Formula & Symmetry & System & Method & Remark & Result \\
\hline
slab model of the orthorhombic Pca21 Hf$_{0.5}$Zr$_{0.5}$O$_2$ (100) surface (free-standing, 6 cation layers) & - & polar axis c, Hf and Zr in alternating planes, 1×2 cell, bare, doped with 2 Ga for Hf and 1 O vacancy per 51 Å² cell, dopants in the outermost cation layer at the face with the lower vacuum level before doping & one-shot HSE06 on r2SCAN+rVV10 orbitals and geometries & not checked against measurements; the doped film is only metastable & incorporation energy per Ga dopant from β-Ga$_2$O$_3$, with monoclinic HfO$_2$ as by-product -0.246 eV per Ga \\
aluminum–oxygen bond rupture by H$_2$O$_2$ in water, with the oxygen–oxygen bond preserved, for the Al(OH)$_2$(H$_2$O)–OSi(OH)$_3$ cluster representing aluminum silicate & - & microsolvated by 3 extra waters, 1 mol/L etchant, metal binds the entering ligand first & B3LYP-D4/C-PCM & this method missed its lab check; the metal has fewer neighbors than in many solids, so may react far more easily than its film; the metal may hold too few waters; ωB97M-V's barriers on metals are below measured ones; forms with a further bridge, which can be much lower, were left out & G(top) − G(bottom) at 25 °C for the two points that set the ωB97M-V barrier 59.2 kJ mol⁻¹ \\
corundum (alumina) & - & tantalum in an interstitial position, N↑ − N↓ equivalent to 1 μB at q = 0 and 2 μB at q = -1, higher-lying local minimum at q = 0 & r2SCAN & one charge is never the lowest (negative U); the spin is unsure; one vibration describes it poorly; from an extrapolated curve; such barriers missed their lab check, and real ones can be far lower & classical activation energy for electron capture at charge 0, from the CC diagram 0.57 eV; activation barrier for capture of an electron at charge 0, Marcus model 0.31 eV; non-radiative hole-capture barrier by Marcus theory, starting from charge state -1 2.05 eV \\
Ir(111) (clean) & - & band of the symmetric Mo-F stretch of F bonded to Ir and Mo (mixed with the Ir-Mo stretch of Mo bonded to five F and Ir; skeletal bend at Mo bonded to five F and Ir; the lower in wavenumber of 2 such; one mode per cell) at the reacting site after the step MoF6 → MoF5* + F*, simulation cell of 1.0 nm² & rev-vdW-DF2 & the product may have lower forms & average length of the bonds undergoing the stretching vibration 2.146 Å \\
HNMe2 adsorbed on bare 4H-SiC(11-20) & - & adsorbed without dissociation, 0.93/nm² & r2SCAN+rVV10 & - & Bader charge on the adsorbate (net, positive for electron loss) -0.01 e; adsorbate-induced shift of the vacuum level -1.20 eV \\
Si$_2$N$_2$O (disilicon dinitride oxide) & - & O primary knock-on atom (PKA), sinoite, lattice axes ordered c < b < a, site with 2 bonds to Si, 200-atom cell, 0 K, primary knock-on directed roughly 3° off one of its bonds, towards the atom at its other end, 3° from the nearest bond direction, 84° from the c axis, line passing 0.1 Å from the Si atom 1.6 Å ahead, single MD trajectory, recoil energy 51.4 eV & PBEsol on r2SCAN geometries & not checked against measurements & stored defect energy after relaxation 19.78 eV \\
Si-doped GaAlAs$_2$ (P-4m2, 1.4×10²¹ cm⁻³, 6.25% of As sites substituted) & - & ordered alloy, periodic dopants in charge state q = 0, undoped lattice parameters from r2SCAN, w/o SOC & LAK on r2SCAN geometries & not checked against measurements & impurity scattering potential for holes (rms matrix element times cell volume) at q = 0.78 Å⁻¹ and 0.23 eV from the valence band edge 100 eV Å³ \\
the aqueous oxidation of the Si-Ge bond of SiH(OH)2-GeH3 (a cluster model of SiGe) by H2SO5 & - & 3 further explicit waters, etchant at 1 mol/L, its parts already together, multistep oxidation & r2SCAN-D4/SMD//B3LYP-D4 & this method missed its lab check; the change with temperature is unreliable; ωB97M-V's barriers for Ge and SiGe are far above those from measured etch rates & decadic logarithm of the Eyring–Polanyi rate per bond in s⁻¹ at 80 °C with the pre-formed etchant complex at 1 mol dm⁻³ 4.5; decadic logarithm of the Eyring–Polanyi rate per bond in s⁻¹ at 130 °C with the pre-formed etchant complex at 1 mol dm⁻³ 4.6 \\
monoclinic HfO2 & P21/c & C on O's site next to La on Hf's site, on the O site with 4 Hf neighbours at a mean 2.20 Å, net spin 0 μB at charge -1 and 1 μB at charge -2, in a metastable form at charge -1 & r2SCAN & a lower electronic state was found; such values missed their lab check & E(q = -1, R$_{eq}$ of q = -2) − E(q = -1, R$_{eq}$ of q = -1) 0.76 eV; S (q = -1, from the q = -2 geometry) 22; effective vibrational energy ħΩ of the charge -1 state along the -1/-2 configuration coordinate 26 meV; E(q = -2, R$_{eq}$ of q = -1) − E(q = -2, R$_{eq}$ of q = -2) 0.79 eV; S (q = -2, from the q = -1 geometry) 23; effective vibrational energy ħΩ of the charge -2 state along the -1/-2 configuration coordinate 26 meV \\
MgO (magnesium oxide) & - & magnesium-site rhenium, charge -1, atom: Mg with 6 O at 1.98 to 2.11 Å, 4.2 Å from the defect & PBEsol ΔSCF on r2SCAN geometries & such values missed their lab check, which had only other elements; the frozen core may make Mg's shifts 10 to 20% too large & Mg 2p core-level shift relative to the perfect crystal -0.49 eV \\
the transition state of the gas-phase oxidative addition CoH(PF3)3 + CH3CH2I → CoH(C2H5)I(PF3)3 & - & singlet path & ωB97X-D3(BJ) & - & r_C–I (breaking bond) 2.52 Å; Mayer bond index of the breaking C···I bond 0.59; forming Co–C bond length 2.53 Å; Mayer bond index for the forming Co-C bond 0.32; forming Co–I bond length 2.57 Å; Mayer bond index for the forming Co-I bond 0.62 \\
the gas-phase protolysis TaH3Cp2 + CH3CH2OH → TaH3(CH3CH2O)Cp + CpH & - & - & transition-state theory with Eckart tunneling on ωB97M-V//ωB97X-D3(BJ) & this method missed its lab check on rates; part of the path wasn't followed, so the barrier may be higher & log10 rate constant (cm3 molecule-1 s-1, 100 °C, high-P limit) -33.2; log10 rate constant (cm3 molecule-1 s-1, 200 °C, high-P limit) -29.3; log10 rate constant (cm3 molecule-1 s-1, 300 °C, high-P limit) -26.7; log10 rate constant (cm3 molecule-1 s-1, 400 °C, high-P limit) -24.8 \\
N on Si's site with added H near the interface of nitrided SiO2 on Si(001) & - & distance from interface 1 into the Si: 2.6 Å & HSE06 & one site in one model; the passivant doesn't stay bonded at the defect & total spin magnetisation in charge state +2 0.00 Bohr magnetons \\
amorphous In-Ga-Zn-O (In:Ga:Zn = 2:1:1) & - & Ga atom (neighbours O at 1.80, 1.83, 1.86 and 1.87 Å; nearest metal Zn at 3.13 Å; 2.27 Å from the defect) at interstitial H (charge +1; as a hydroxyl; nearest metals Ga at 2.3 Å, In at 2.6 Å, In at 2.8 Å, Ga at 3.1 Å and In at 3.2 Å) & HSE06 on r2SCAN geometries & such values missed their lab check; a learned potential made the glass; includes a lasting rearrangement of the glass & C_Q(⁷¹Ga) 15.6 MHz; quadrupolar asymmetry parameter η$_Q$ 0.05 \\
a-ZnSnO$_3$ & - & reaction Zn-O + HF → Zn-F + H-O of one molecule with one Zn-O bond, representative Zn–O bond of 1.99 Å, attacked Zn 4-coordinated by O, leaving O bonded to 4 Zn at 90°, 109° and 113° to the bond, pristine glass before the molecule arrives & r2SCAN+rVV10 & a learned potential made the glass & attacked-Zn Bader charge 1.31 e; Bader charge q(O) of the leaving atom -1.25 e \\
complexation of aqueous WO(OH)3(H2O)2 by C2H5NO2 to form WO(C2H4NO2)(OH)2(H2O) plus 2 H2O & - & ligand, in any protonation state: glycinate & PBE0-D3(BJ)/SMD//B3LYP-D4 with no outer waters & not checked against measurements, and ωB97M-V/SMD's mean absolute error on binding constants is 9.3 log units & decadic logarithm of K$_{eq}$ at 25 °C 6.4 \\
IrSi (iridium monosilicide) & #62 & cleavage fracture on (001) planes, MnP-type structure, axes b < a < c, with a stepped cut in a cell of 5.54 × 6.50 Å & RPBE on rescaled r2SCAN geometries & not checked against measurements; may be of another magnetic state & relaxed work of separation W$_{sep}$ for the lowest-energy structure found with r2SCAN (both surfaces combined) 3.55 J/m2 \\
hydroxylated wurtzite ZnO(0001) (5.6 bridging OH/nm²) & - & Zn atom (in C2H5OZn; bonded to O, and to 2 O of the surface) of the adsorbed product of the step O-ZnEt* + N2O → O-Zn(OEt)* + N2 (earlier: ZnEt2 binds at O-H and loses Et as C2H6), coverage 0.92 × 10¹⁴ cm⁻² & HSE06 ΔSCF on r2SCAN+rVV10 geometries & its lab check passed, but had no case like this; the slab has an unscreened polarization field; the slab's own field lowers the top's lines by roughly 0.2 eV against the substrate's; its calibration, in a metal, may not carry over; the product may have lower forms & Zn 2p3/2 core-level binding energy (CLBE, from the surface's pre-adsorption vacuum level, aligned to one measured peak) 1024.88 eV \\
a single W adatom on Au(111) under 1.5% of biaxial compression & - & - & PBEsol & not checked against measurements; the adatom is metastable, as it's lower once it enters or rearranges the surface & surface migration energy by the hopping mechanism, easiest direction 0.054 eV; barrier for replacement of a surface-layer atom by the adatom (exchange process) 0.279 eV \\
reaction Cr(C$_2$H$_4$)(CO)$_4$(g) + e⁻ → Cr(CO)$_4$⁻(g) + C$_2$H$_4$⁺(g) + e⁻ & - & - & ωB97M-V//ωB97X-D3(BJ) & not checked against measurements & 0 K thermochemical limit for the reaction 10.05 eV \\
GaP (gallium phosphide) & - & gallium-site zinc paired with gallium-site silicon, charge 0, Cs symmetry, local vibrational mode: the 2nd highest of 3 & r2SCAN & - & kinetic energy distribution (KED) fraction for the Si atom in the defect 0.54; kinetic energy fraction of the mode localised on the largest contributor of the 3 P neighbours at 2.29 Å from the defect Si 0.23; squared amplitude of the normalized mass-weighted eigenvector on a P atom 2.29 Å from the defect Si, 2nd largest of 3 such values 0.09; 3rd largest fractional contribution to the mode kinetic energy among the 3 P neighbors 2.29 Å away from the Si of the defect 0.08; kinetic energy fraction of the mode localized on a P neighbor at 2.26 Å from the defect Si 0.02; tilt of the defect Si atom's oscillation direction away from ⟨100⟩ 23 ° \\
a-InGaZnO$_4$ cooled at a rate of 3 × 10¹² K/s & - & O atom (neighbours Ga at 1.77 Å (which has 4 O), In at 2.01 Å (5 O)), quenched structure 7, no defects, broadening of 1 eV, energy axis shifted so the ZnO peak matches experiment & r2SCAN with a full core hole & such values missed their lab check; a learned potential made the glass & rising-edge energy at 0.25 Mb in the O K-edge absorption spectrum 530.75 eV; normalized first moment of the O K-edge XAS spectrum over 528–548 eV 538.30 eV; photon energy of the 1st of 2 absorption maxima at the oxygen K edge 533.3 eV; O K-edge XAS peak position (peak 2 of 2) 538.5 eV \\
reaction SiH* → H* + Si* on Si-terminated Mo3Si(110) precovered with 8.9 C per nm² & - & A = 1.35 nm² & RPBE//rev-vdW-DF2 & the surface itself rearranges; the layer rearranges into a higher form than its reference, and a lower one may exist; an adsorbed atom has sunk below the surface; an adsorbed state may be short-lived; the barrier may be far too high, as the path may not begin at the reactant's lowest pose; may include a further rebuilding of the surface & reverse activation barrier from the separately adsorbed products 1.13 eV \\
beta-gallium oxide & #12 & gallium-site rhodium, charge +2, spin 1, on the Ga site with 6 O at a mean 2.00 Å, about Cs symmetry, nucleus: O with 3 Ga at 1.93 to 2.18 Å and 1 Rh at 1.94 Å, 1.94 Å from the atom with the most spin & PBEsol on HSE06 geometries & - & a$_{iso}$(¹⁷O) -1.38 MHz; anisotropic part b of the ¹⁷O hyperfine interaction (A∥ = a$_{iso}$ + 2b) 3.56 MHz; eQV_zz/h at the ¹⁷O nucleus -3.66 MHz; net spin within the atom's Voronoi cell 0.076 electrons \\
SiGe (F-43m) with Be on 6.25% of the Ge sites (1.5×10²¹ cm⁻³) & - & ordered alloy, periodic array of neutral dopants, at the undoped r2SCAN lattice, no spin-orbit coupling & LAK on r2SCAN geometries & the same calculation in HSE06 missed its lab check & hole effective mass from the plasma frequency 0.412 m₀; bare plasma frequency ω$_p$ 3.13 eV \\
GeSi$_3$ & #115 & silicon-site palladium, ordered alloy, 1c site with 4 Si nearest neighbors at an average distance of 2.36 Å & DD-RSH-CAM & unreliable, as a larger cell changes the relaxation energy greatly; this method missed its lab check on levels & relaxation energy for electron capture in charge state +1 0.19 eV; average phonon energy for electron capture in charge state +1 28 meV \\
a-In-Zn-O (cation ratio In:Zn = 5:1) & - & In atom (bonded to 6 O at 2.13 to 2.41 Å), quenched, defect-free, sample ID 5 & HSE06 on r2SCAN geometries & such values missed their lab check, which had only other elements; a learned potential made the glass & ¹¹⁵In C_Q -184 MHz \\
polar orthorhombic (Pca21) Hf$_{0.5}$Zr$_{0.5}$O$_2$ with Ba on 3.12% of the cation sites and compensating vacancies on 1.56% of the O sites & - & +3% biaxially strained (111) film, disorder represented by a single Zr$_{16}$Hf$_{15}$BaO$_{63}$ SQS, concerted polarization flip, polar and spacer layers exchanging roles & PBEsol & the same calculation in r2SCAN+rVV10 missed its lab check; real films switch at far lower fields & homogeneous-switching coercive field from the path's steepest slope, forward 10.1 MV/cm; intrinsic coercive field for backward switching, from the steepest slope of the energy path 9.8 MV/cm \\
Al/Ru-terminated RuAl(110) with adsorbed Al(C$_2$H$_5$)$_3$ & - & - & rev-vdW-DF2 & this method missed its lab check on binding energies & ΔG$_{ads}$ (harmonic approximation, 200 °C, 10 Pa) -0.89 eV; ΔG$_{ads}$ (harmonic approximation, 300 °C, 10 Pa) -0.57 eV; ΔG$_{ads}$ (harmonic approximation, 400 °C, 10 Pa) -0.26 eV \\
gas-phase formation of Sc(SiCl$_3$)Br$_2$ and SiBrCl$_3$ from ScBr$_3$ and Si$_2$Cl$_6$ by silylation & - & - & CCSD(T)//ωB97X-D3(BJ) & not checked against measurements; an atom bridges the metal and another atom in the product & reaction enthalpy ΔH$_r$ (298 K) 63.4 kJ mol⁻¹ \\
COOH adsorbed on Ru(10-15) precovered with 1.8 acac per nm² & - & 1.69 nm² cell, acac: acetylacetonate & RPBE//rev-vdW-DF2 & the same calculation in rev-vdW-DF2 missed its lab check on clean surfaces; the clean surface's cell may differ in width & coverage-induced change in adsorption energy from the clean surface (positive if weaker) -0.02 eV \\
reaction MoCp2Cl2* + Zn* → MoCp2Cl* + ZnCl* on Mo(110) precovered with 14.3 Zn per nm² & - & A = 1.75 nm² & RPBE//rev-vdW-DF2 & the path may rise further; only an estimate, as no saddle converged & E$_{act}$ vs. separately adsorbed reactants 0.25 eV \\